Q: What does HSE06 + spin-orbit coupling give for the Si0.5Ge0.5/amorphous Ti0.33(Si,Ge)0.67 interface (sample 3) with P in place of Si at site 1 of layer 3 (neighboring atoms: 1 Ge and 3 Si)?
A: The segregation energy from the bulk is -0.85 eV and the shift of the electron barrier is -0.800 eV.

Q: What does HSE06 + spin-orbit coupling give for interstitial As in the amorphous film of an a-Ti0.50Si0.50/Si contact (site 2, 2 Ti and 6 Si neighbors, sample 1)?
A: The segregation energy from the bulk is -0.93 eV and the shift of the electron barrier is 0.220 eV.

Q: What does HSE06 + spin-orbit coupling give for the B-doped Si0.5Ge0.5/a-Ti0.50(Si,Ge)0.50 junction (wide sample 9, dopant on Si site 1 in plane 1, next to 1 Ti + 1 Ge + 3 Si)?
A: The segregation energy from the bulk is -0.52 eV and the shift of the electron barrier is 0.036 eV.

Q: What does r2SCAN (VASP, unrelaxed, k points: 2, spin orbit: False) give for the In-doped a-Ti0.50(Si,Ge)0.50/Si0.5Ge0.5 contact (sample 10, dopant on Ge site 3 in plane 4, with 2 Ge and 2 Si neighbors)?
A: The segregation energy from the bulk is -0.28 eV and the shift of the electron barrier is 0.603 eV.

Q: What does HSE06 (VASP, unrelaxed) give for a substitutional aluminum dopant at the amorphous-Ti0.50Si0.50-on-Si contact (wide sample 9, atomic layer 1, Si site 5, neighbouring atoms: 2 Ti and 3 Si)?
A: The segregation energy from the bulk is -1.28 eV and the shift of the electron barrier is 0.099 eV.

Q: What does r2SCAN (VASP, relaxed) give for Ga for Si in the film (site 11, with 7 Ti and 2 Si as neighbours) at a contact of amorphous Ti0.50(Si,Ge)0.50 on Si0.5Ge0.5, sample 7?
A: The segregation energy from the bulk is -0.14 eV, the shift of the electron barrier is 0.031 eV and the volume added by the dopant is 1.99 Å³.

Task: estimate the HSE06 (VASP, unrelaxed, k points: 2) result for S substituting for Si in the film (site 1, 2 Ti and 2 Si neighbors) of the amorphous Ti0.50Si0.50/Si contact (wide sample 9).
Answer: segregation energy from the bulk -1.80 eV and shift of the electron barrier -0.084 eV

Q: What does r2SCAN (VASP, relaxed, k points: 3, spin orbit: False) give for wide sample 6 of the contact of amorphous Ti0.50Si0.50 on silicon with Si replaced by Sb at plane 4, site 6 (4 Si neighbours)?
A: The segregation energy from the bulk is -0.49 eV, the shift of the electron barrier is -0.381 eV and the volume added by the dopant is 6.99 Å³.

Q: What does HSE06 + spin-orbit coupling give for an amorphous Ti0.62(Si,Ge)0.38 contact to Si0.5Ge0.5 with Sb substituting for Si in the film (site 1 of sample 3, neighbours: 4 Ti, 3 Ge)?
A: The segregation energy from the bulk is -0.77 eV and the shift of the electron barrier is -0.059 eV.

Q: What does HSE06 (VASP, unrelaxed, k points: 2) give for P_Si at the a-Ti0.50Si0.50/Si contact (plane 4, site 4, 4 Si neighbours, sample 14)?
A: The segregation energy from the bulk is -0.27 eV and the shift of the electron barrier is -0.610 eV.

Q: What does HSE06 + spin-orbit coupling give for the Ge-site As impurity in the amorphous overlayer of Ti0.50(Si,Ge)0.50/Si0.5Ge0.5 contact sample #4 (site #6, neighbors Ti ×7, Ge ×1, Si ×1)?
A: The segregation energy from the bulk is -1.25 eV and the shift of the electron barrier is 0.03 eV.

Q: What does HSE06 + spin-orbit coupling give for Sb_Si at the a-Mo0.33Si0.67/Si contact (plane 2, site 4, 4 Si neighbours, sample 2)?
A: The segregation energy from the bulk is -1.00 eV and the shift of the electron barrier is -0.231 eV.

Task: estimate the HSE06 (our DFT code, unrelaxed, k points: 2) result for B_Ge at the a-Ti0.50Ge0.50/Ge contact (plane 2, site 2, 4 Ge neighbours, sample 1).
Answer: segregation energy from the bulk -0.02 eV and shift of the electron barrier 0.356 eV

Task: estimate the r2SCAN (VASP, relaxed, k points: 6) result for B_Si at the a-Ti0.50Si0.50/Si contact (plane 5, site 2, 4 Si neighbours, sample 20).
Answer: segregation energy from the bulk -0.24 eV, shift of the electron barrier 1.081 eV and volume added by the dopant -11.4 Å³

Q: What does HSE06 + spin-orbit coupling give for As_Si at the a-Mo0.33Si0.67/Si contact (plane 5, site 1, 4 Si neighbours, sample 1)?
A: The segregation energy from the bulk is -0.44 eV and the shift of the electron barrier is -0.848 eV.

Task: estimate the r2SCAN (VASP, unrelaxed) result for S_Si at the a-Ni0.50Si0.50/Si contact (plane 2, site 2, 4 Si neighbours, sample 4).
Answer: segregation energy from the bulk -1.21 eV and shift of the electron barrier -0.820 eV